Simulation summary

| Crystal | Method | Remark | log₁₀ of the forward rate constant k_f (s⁻¹) at 200 °C | log₁₀ of the forward rate constant k_f (s⁻¹) at 300 °C | log₁₀ of the forward rate constant k_f (s⁻¹) at 400 °C | 300 °C reverse rate constant per site at unit coverages, log10(k/s⁻¹) |
|---|---|---|---|---|---|---|
| surface reaction RuO(C6H6)_ads → RuO_ads + C6H6_ads over Ru(10-11) | harmonic transition-state theory on rev-vdW-DF2 | this method missed its lab check on barriers; close to its periodic image, so may depend on the cell's size | 11.3 | 11.5 | 11.6 | 8.4 |